DFT results

At the r2SCAN+rVV10 level, Tl5Ag3(P2S6)2 in #15 shows an electron DOS effective mass of 1.6 m0, a conduction band effective density of states Nc at 300 K of 5e+19 cm^-3, a ΔE to next CB of 0.03 eV, a hole effective mass mh* of 1.7 m0, a mdh* of 4.6 m0 and a valence band effective density of states Nv at 300 K of 2.5e+20 cm^-3.

At the r2SCAN+rVV10 level, Sr3SnS4 (strontium tin sulfide) in #47 shows an electron DOS effective mass of 1.3 m0, a conduction band effective density of states Nc at 300 K of 3.7e+19 cm^-3, a ΔE to next CB of 0.78 eV, a hole effective mass mh* of 0.36 m0, a mdh* of 0.51 m0 and a valence band effective density of states Nv at 300 K of 9.2e+18 cm^-3.

At the r2SCAN+rVV10 level, Ca2SnGeSe4 in #10 shows an electron DOS effective mass of 0.30 m0, a conduction band effective density of states Nc at 300 K of 4.2e+18 cm^-3, a ΔE to next CB of 0.68 eV, a hole effective mass mh* of 0.39 m0, a mdh* of 0.36 m0 and a valence band effective density of states Nv at 300 K of 5.3e+18 cm^-3.

At the r2SCAN+rVV10 level, Rb2GeP2 in #72 shows an electron DOS effective mass of 2.5 m0, a conduction band effective density of states Nc at 300 K of 1e+20 cm^-3, a ΔE to next CB of 0.00 eV, a hole effective mass mh* of 1.1 m0, a mdh* of 1.3 m0 and a valence band effective density of states Nv at 300 K of 3.8e+19 cm^-3.

According to r2SCAN+rVV10, Ba5Cu2S6 (barium copper sulfide) in #55 has an electron DOS effective mass of 0.51 m0, a conduction band effective density of states Nc at 300 K of 9.2e+18 cm^-3, a ΔE to next CB of 0.20 eV, a hole effective mass mh* of 2.5 m0, a mdh* of 2.7 m0 and a valence band effective density of states Nv at 300 K of 1.1e+20 cm^-3.

At the r2SCAN+rVV10 level, CsNa2BSe3 in #59 shows an electron DOS effective mass of 2.9 m0, a conduction band effective density of states Nc at 300 K of 1.2e+20 cm^-3, a ΔE to next CB of 0.02 eV, a hole effective mass mh* of 1.1 m0, a mdh* of 1.6 m0 and a valence band effective density of states Nv at 300 K of 5.1e+19 cm^-3.

At the r2SCAN+rVV10 level, TlAgB2Br8 in #148 shows an electron DOS effective mass of 0.69 m0, a conduction band effective density of states Nc at 300 K of 1.4e+19 cm^-3, a ΔE to next CB of 0.75 eV, a hole effective mass mh* of 3.8 m0, a mdh* of 11 m0 and a valence band effective density of states Nv at 300 K of 8.7e+20 cm^-3.

At the r2SCAN+rVV10 level, Cs2US3 (cesium uranium sulfide) in #12 shows an electron DOS effective mass of 10 m0, a conduction band effective density of states Nc at 300 K of 8.1e+20 cm^-3, a splitting between the lowest CB and the next like-spin CB of 0.02 eV, a hole effective mass mh* of 5.3 m0, a mdh* of 9.3 m0 and a valence band effective density of states Nv at 300 K of 7.1e+20 cm^-3.

According to r2SCAN+rVV10, C16H14N4O2 in #2 has an electron DOS effective mass of 11 m0, a conduction band effective density of states Nc at 300 K of 9.2e+20 cm^-3, a ΔE to next CB of 0.12 eV, a hole effective mass mh* of 29 m0, a mdh* of 13 m0 and a valence band effective density of states Nv at 300 K of 1.2e+21 cm^-3.

At the r2SCAN+rVV10 level, C5H6N2O4 in #15 shows an electron DOS effective mass of 10 m0, a conduction band effective density of states Nc at 300 K of 7.9e+20 cm^-3, a ΔE to next CB of 0.01 eV, a hole effective mass mh* of 9.1 m0, a mdh* of 12 m0 and a valence band effective density of states Nv at 300 K of 1.1e+21 cm^-3.

At the r2SCAN meta-GGA level, La3SbO7 in #63 shows an electron DOS effective mass of 0.68 m0, a conduction band effective density of states Nc at 300 K of 1.4e+19 cm^-3, a ΔE to next CB of 1.16 eV, a hole effective mass mh* of 2.3 m0, a mdh* of 3.3 m0 and a valence band effective density of states Nv at 300 K of 1.5e+20 cm^-3.

According to r2SCAN meta-GGA, fergusonite-type neodymium tantalate has an electron DOS effective mass of 1.4 m0, a conduction band effective density of states Nc at 300 K of 4.2e+19 cm^-3, a ΔE to next CB of 0.28 eV, a hole effective mass mh* of 2.2 m0, a mdh* of 2.7 m0 and a valence band effective density of states Nv at 300 K of 1.1e+20 cm^-3.